First-principles data

thortveitite-type In2Si2O7, neutral Si on the In site, calculated in a cell of 33 atoms / SCAN / calculated widest gap near the Fermi level: 2.739 eV / calculated gap between filled and empty levels: 0.000 eV
Hf2CSn MAX phase, neutral Sn vacancy defect, calculated in a cell of 32 atoms / r²SCAN / density of states within about 0.4 eV of the Fermi level: 0.367 states/eV per atom
HfZrSe4 in C2/m, #12, nanosheet, N = 2 layers / PBE+D3(BJ) / mean distance to the nearest neighbour: 2.672 Å / height between the outermost atoms: 9.269 Å / mean spacing of the layers: 6.081 Å
Mg2Cu3Si in P6_3/mmc, #194, (10-10) face, 4.3 Å slab / r²SCAN / mean distance to the nearest neighbour: 2.522 Å / distance between the film's outermost nuclei: 2.862 Å / shortest distance between two atoms: 2.385 Å